AuNaSe (No. 63) was studied in r²SCAN, where its atomic volume equals 25.2 Å³/atom.